{"formula": "cubic cesium potassium antimonide", "case": "compare: elements", "xc": "DFT (PBE)", "volume per atom (PBE) [Å³ per atom]": 41.91, "energy of formation calculated with the PBE functional [eV/atom]": -0.400}
{"formula": "SiP2O7", "sg": "P63/m", "xc": "G0W0@r2SCAN", "G0W0-corrected r2SCAN minimum direct band gap [eV]": 10.10, "direct QP gap minus fundamental QP gap (G_0W_0 from r2SCAN) [eV]": 0.00}
{"formula": "Pb6Mg2Ge11O30", "sg": "R-3", "xc": "r2SCAN+rVV10", "calculated smallest valence-to-conduction band separation at the same k-point [eV]": 0.71}
{"formula": "MgZr5V4F30", "sg": "R-3", "xc": "r2SCAN+U", "bulk modulus [GPa]": 7}
{"formula": "AgRuF8", "sg": "C2", "xc": "DFT (PBE)", "magnetization M [Bohr magnetons per atom]": 0.00}
{"formula": "Ba2SrTeO6", "sg": "R-3", "xc": "HSEsol", "mean atomic volume [Å³ per atom]": 15.4}
{"formula": "Ti3SbN", "sg": "Cmcm", "xc": "r2SCAN meta-GGA", "calculated density [g/cm³]": 6.25, "energy above the convex hull of competing phases [meV atom⁻¹]": 12, "cohesive energy [eV/atom]": 5.39, "total DOS at the Fermi energy [per eV per atom]": 0.76}
{"formula": "silver indium telluride", "sg": "I-42d", "xc": "DFT (PBE)", "magnetization M [Bohr magnetons per atom]": 0.00}